We ran the relaxation of a second structure type (r²SCAN) on orthorhombic CaCl2 in Pnnm and found that its calculated functional's gap in the rutile form is 5.92 eV.